Computed values

Q: What does r2SCAN meta-GGA give for CrGe₃Ni₁₂ (space group P4/mmm)?
A: The DOS(EF) is 0.59 per eV per atom.